Compound  Space group  System  Theory  Remark  Calculated band gap [eV]
GaAlBAs2P  P1, triclinic  P1 atomic arrangement with 50% mixed pairs  PBEsol  doubtful: it relaxed to a cell whose proportions differ from the given one's by over 8%  0.46
CH4N2Se  Pmc21, orthorhombic  same cell size and shape as CH4N2S  TPSS  doubtful: a control may not isolate what it is meant to, or may not be quite as described  3.11
Rb2CaSe2O8  R-3m  -  evGW0@r2SCAN  -  7.75
Pd2Ni2SnGe  C2/m, monoclinic  -  r2SCAN  -  0.00
Ru2IrO6  P-3m1  +0.8% biaxial strain in the (0001) plane  HSEsol+SOC  -  0.00
Fe6PtNi  P4/mmm, tetragonal  P4/mmm atomic arrangement with 33% mixed pairs  r2SCAN  doubtful: it relaxed to a cell whose proportions differ from the given one's by over 8%  0.00
Nb5Sn3C  P63/mcm, hexagonal  same cell size and shape as Nb5Al3C  PBEsol  -  0.00
NiSeO4  Cmcm, orthorhombic  -  evGW@r2SCAN  not the ground state  5.51
LuHBrI  P3m1, trigonal  -  HSE06+D3  -  4.10
Cr3GaHfSe8  R3m, rhombohedral  120° magnetic order  LDA  -  0.30
La8Pt2Se2TeS3  C2/m  -2.25% biaxial strain in the (100) plane, other dimensions held  HISS  -  0.00
NaCd2AlTe4  I-42m, tetragonal  -  HSE06  -  2.00
Li2LaYS4  I-4m2, tetragonal  same cell size and shape as Li2YLuS4  PBEsol  -  1.71
Tl2Al2SeS3  C2/m, monoclinic  -  r2SCAN  -  2.41
MgCdZnSe3  P63mc, hexagonal  -  PBEsol  -  1.02
C6H4BCl3N2S  C2/m, monoclinic  -  HSE06+D3(BJ)  -  2.91
NbCo2Ir  Fm-3m, cubic  same cell size and shape as NbCo2Al  TM  -  0.00
Fe6AlSnC2  Fm-3m, cubic  -  HSE06  -  0.00
PdSBr  C2/m  +1.5% biaxial strain in the (001) plane  vdW-DF-cx  -  0.41
Ba2CdN2  I4/mmm, tetragonal  same cell size and shape as Ba2ZnN2  PBEsol  -  0.00
HfTaTeSSe2  C2/m, monoclinic  -  HSE06+D3(BJ)  -  0.00
Cr3Co  Pm-3n, cubic  -0.8% axial strain in the [001] direction  HSE06  -  0.00
Zr2Pt6B  Fm-3m, cubic  same cell size and shape as V2Pt6B  HSE06  -  0.00
tetragonal SiS2  -  under 3 GPa  r2SCAN  -  3.07